First-principles data

DFT (LDA) run on CsTlCu2Cl4 in I222, no. 23, (100) facet, t_film = 7.4 Å finished: E_vac − E_CBM = 2.9 eV